Calculated properties

Q: What does DFT-r2SCAN give for LiScRuTe (lithium scandium ruthenium telluride) (F-43m)?
A: The density is 7.15 g/cm³, the energy above competing phases is 345 meV/atom and the cohesive energy is 4.16 eV/atom.